Task: estimate the r2SCAN+rVV10 result for trigonal GST147(10-14).
Answer: E<sub>surf</sub> 0.4 J/m2

Q: What does PBEsol+DMFT at 600 K, paramagnetic give for Hf3 N4 Ti1 (Cmmm) (double counting: following, bands: pbesol, kelvin: 600)?
A: The PM-state E<sub>gap</sub> (DMFT) is 0.0 eV, the m*/m<sub>band</sub> (DMFT) is 1.15, the Sommerfeld constant per formula unit calculated within DMFT is 8.0 mJ/(mol K²), the local magnetic moment at long times in dynamical mean-field theory is 0.20 Bohr magnetons and the equal-time local moment from DMFT is 1.461 Bohr magnetons.

Task: estimate the DFT-r2SCAN result for Mg1 O4 Sc2 (Fd-3m).
Answer: mean sound velocity (Debye average) 5.30 km/s, max. P-wave velocity V<sub>P</sub> over all directions 9.02 km/s, lowest elastic wave velocity along any direction 4.12 km/s, characteristic acoustic impedance of the polycrystalline material 30.6 MRayl and amorphous limit of the lattice thermal conductivity at room temperature from the Cahill model 1.42 W m-1 K-1

Q: What does DFT (LDA) give for Ni1 Sb1 Zr1 (Pnma)?
A: The rigidity modulus is 65 GPa and the E-modulus is 171 GPa.